Calculated properties

- Ba3Ge2MnO8 (P-3m1, no. 164), neutral oxygen-site vacancy (2-fold site), 28-site supercell: SCAN0 theoretical widest gap near the Fermi level 4.471 eV, theoretical gap between filled and empty levels 4.471 eV, net spin moment of the cell 10 μB, largest spin moment on one atom 4.606 μB
- Al8As5Ga2P4Sb (C2, no. 5): PBEsol energy of formation -0.4 eV per atom
- As2CrLa (R-3m, no. 166), (11-20) surface plane, film 6.0 angstroms in thickness: r2SCAN surface energy 1.1 J/m²
- InLaSc (P4/nmm, no. 129), substitutional tin impurity at the indium site, 1 in every 8 substituted: PBEsol density of states within about 0.4 eV of the Fermi level 1.353 states/eV per atom
- Fe3Ru3V2 (R3m, no. 160), substitutional titanium impurity at the vanadium site (14-fold site), 1 in every 8 substituted: optPBE-vdW (remark: doubtful: it includes the strain energy of another functional's geometry) substitution energy -0.6 eV
- Ge3MoPd2 (Pmc21, no. 26): r2SCAN lattice constant a 3.557 Å, lattice constant b 9.416 Å, lattice constant c 5.658 Å
- Mg3HfNi8 (Cm), neutral Ni vacancy (site 2 of 4), 36-atom cell: r2SCAN mean outward shift of the defect site's first shell of neighbours -0.009 Å, largest shift of a host atom 0.032 Å
- CS5Y5 (P-1, no. 2), neutral yttrium-site vacancy (site 2 of 3), 33-site supercell: PBEsol density of states within about 0.4 eV of the Fermi level 0.054 states/eV per atom
- Cu4MgSc2Y (R-3m, no. 166), neutral boron interstitial defect, 32-atom cell, chemical potentials of the pure elements: HSE06 (remark: doubtful: it includes the strain energy of another functional's geometry) defect formation energy 1.0 eV
- Ag2Au2Mg3 (R-3m, no. 166), (10-11) surface plane, film 11.7 angstroms in thickness: HSE06 (remark: doubtful: it includes the strain energy of another functional's geometry) surface energy 1.1 J/m²
- YScGa (Pnma): PET-MAD-S 1.6 (machine-learned potential) volume 24 Å³ per atom
- Mg2Pd3Sb (P-3m1, no. 164), (11-20) surface plane, film 4.5 angstroms in thickness: PET-MAD-S 1.6 (machine-learned potential) surface energy 0.9 J/m²
- Au2Zn2In (I4/mmm), neutral Zn-on-In antisite, 25-atom cell: HSEsol density of states within about 0.4 eV of the Fermi level 0.285 states/eV per atom
- Ag2Pt (P-3m1, no. 164), (10-11) surface plane, film 6.9 angstroms in thickness: EAM (force field) surface energy 1.5 J/m²
- GeYZr (P4/nmm, no. 129), (100) surface plane, film 8.3 angstroms in thickness: r2SCAN work function 3.4 eV
- CrRh2 (I4/mmm): PBEsol elastic Debye temperature 523.6 K